yttrium indium telluride Y5InTe4 [I4/m] by PET-OMAD-S (machine-learned potential) (remark: without LO-TO splitting) -> highest zone-center phonon 180 cm-1
TaLa2N3O [Immm] by PBEsol (remark: without LO-TO splitting) -> highest zone-center phonon 659 cm-1
cesium silver tin chloride CsAgSnCl6 [P312] by r2SCAN (remark: without LO-TO splitting) -> highest zone-center phonon 296 cm-1
Zr4MnRh3 [P4/mmm] by PBEsol (remark: without LO-TO splitting) -> highest zone-center phonon 248 cm-1
Pd-Cu-Ga compound Pd4Cu3Ga2 [P-3m1] by PBEsol (remark: without LO-TO splitting) -> highest zone-center phonon 224 cm-1
Mg-Ti-Mo compound MgTi2Mo [P4/mmm] by PET-OMAD-S (machine-learned potential) (remark: without LO-TO splitting) -> highest zone-center phonon 295 cm-1
Ca-Zn-Al compound CaZnAl [Imm2] by PBEsol (remark: without LO-TO splitting) -> highest zone-center phonon 272 cm-1
barium gold oxide BaAuO2 [R-3m] by SevenNet-0 (machine-learned potential) (remark: doubtful: it relaxed to a cell whose proportions differ from the given one's by over 8%; without LO-TO splitting) -> highest zone-center phonon 525 cm-1
lithium rhodium selenide LiRhSe2 [P-3m1] by PET-MAD-S 1.6 (machine-learned potential) (remark: without LO-TO splitting) -> highest zone-center phonon 312 cm-1
Ag3Cu4 [Cm] by PET-OMAD-S (machine-learned potential) (remark: without LO-TO splitting) -> highest zone-center phonon 232 cm-1
Mg-Zn-Al compound Mg3ZnAl [C2/m] by PBEsol (remark: without LO-TO splitting) -> highest zone-center phonon 305 cm-1
CsTiTe2 [C2/c] by PBEsol (remark: without LO-TO splitting) -> highest zone-center phonon 300 cm-1
yttrium silver sulfide YAgS2 [C2] by PBEsol (remark: without LO-TO splitting) -> highest zone-center phonon 286 cm-1
SnZnAsSb [Cc] by PBEsol (remark: without LO-TO splitting) -> highest zone-center phonon 236 cm-1
strontium thorium chloride SrThCl6 [R-3] by PBEsol (remark: without LO-TO splitting) -> highest zone-center phonon 303 cm-1
Zr-Pd-In compound ZrPdIn2 [Cmcm] by PBEsol (remark: without LO-TO splitting) -> highest zone-center phonon 200 cm-1